Computed values

Calculations on oxygen-site nitrogen in zincite (zinc monoxide) (25% N) with DFT (PBEsol) (remark: doubtful) yield a total spin magnetic moment of the cell of 0.193 μ_B and a largest on-site spin moment of 0.101 μ_B.

With rVV10, we obtain for a neutral chromium-on-sulfur antisite (next to 3 Cr) in MoCrS₄ (P6̄m2) (24-atom cell) (remark: doubtful) a total spin magnetic moment of the cell of 5.997 μ_B and a largest on-site spin moment of 3.911 μ_B.

With r2SCAN+D3(BJ)-ATM, we obtain for nitrogen-site silicon (site 2 of 7) in In₅GaAlN₇ (Cm) (1 in 21) (remark: doubtful) a total spin magnetic moment of the cell of 1 μ_B and a largest on-site spin moment of 0.216 μ_B.

Calculations on oxygen-site nitrogen (site 4 of 8) in ordered Ta₁.₅Nb₀.₅O₅ (Cm) (10% N) with DFT (PBE) yield a total spin magnetic moment of the cell of 1 μ_B.

Calculations on a neutral N interstitial in Na3BN2 (P21/c) (24-atom cell) with WC yield a total spin magnetic moment of the cell of 1 μ_B and a largest on-site spin moment of 0.429 μ_B.

Calculations on P substituting for Se (next to 1 Cd and 3 Mg) in MgCdSe2 (P3m1) (25% P) with PBE0 (remark: doubtful) yield a total spin magnetic moment of the cell of 0.375 μ_B and a largest on-site spin moment of 0.222 μ_B.

With r2SCAN+rVV10, we obtain for a neutral missing lithium atom in dilithium oxide (Li₂O) (Fm3̄m) (48-atom cell) a total spin magnetic moment of the cell of 0.970 μ_B and a largest on-site spin moment of 0.084 μ_B.

With r2SCAN+D3(BJ), we obtain for indium-site cadmium in a sheet of ordered In₀.₅Ga₀.₅O (25% Cd) (remark: doubtful) a total spin magnetic moment of the cell of 0.125 μ_B and a largest on-site spin moment of 0.039 μ_B.